First-principles data

r²SCAN+rVV10 predicts that hydrogen atom bound to the bare copper(100) surface (surface coverage 0.99 /nm²) has a shortest bond from adsorbate H to surface Cu of 1.86 Å.